DFT results

methylated amorphous SiO2 as a model for SiOCH, with 2.8 Si–CH3 nm⁻² and 1.4 OH nm⁻², reaction OH* + tBuCOOH → O2CtBu* + H2O (tBuCOOH = pivalic acid), slab cell with a surface area of 1.45 nm² by optB88-vdW//r2SCAN+rVV10 (remark: r2SCAN+rVV10 missed its lab check on barriers; one patch of a glass that a learned potential made; the slab may have a lower form) -> activation barrier (from the adsorbed state) 1.08 eV, transition-state energy (relative to the separated reactants) 0.03 eV
dimer-reconstructed Si(100)-(2×1) surface with each dimer atom capped by one F, etch step (*Ge)SiF3 + HF(g) → *GeH + SiF4(g) (HF breaking the last Si-Ge back bond; once the site has reacted with 2 F2; Ge in place of two of the site's Si neighbours), A = 1.18 nm² per surface cell by r2SCAN+rVV10 (remark: this method missed its lab check on barriers; a barrierless path may exist; a higher saddle may lie on the way; a lower path may exist; other bonds change too; the saddle covers only a later part of the step) -> activation barrier (from the start of the path) 1.08 eV, transition-state energy (relative to the separated reactants) 0.25 eV
amorphous Si3N4 with 4.3 NH2 and 4.3 NH per nm², reaction B2H6 → B2H6* (in which its B-H bond parts), 1.16 nm² cell by rev-vdW-DF2//r2SCAN+rVV10 (remark: r2SCAN+rVV10 missed its lab check on barriers; its edge-sharing tetrahedra may be unusually reactive; one patch of a glass that a learned potential made; the slab has a lower form) -> activation barrier (from the adsorbed state) 0.10 eV, transition-state energy (relative to the separated reactants) -0.28 eV
Si0.5Ge0.5(100)-p(2×2) (bare surface, buckled dimers), reaction SiH2Cl2 → SiH2Cl* + Cl*, slab cell with a surface area of 1.22 nm² by HSE06-D3(BJ)//r2SCAN+rVV10 (remark: r2SCAN+rVV10 missed its lab check on barriers; a lower path may exist; a lower, reacted state exists; one random arrangement of the alloy) -> activation barrier (from the adsorbed state) 0.14 eV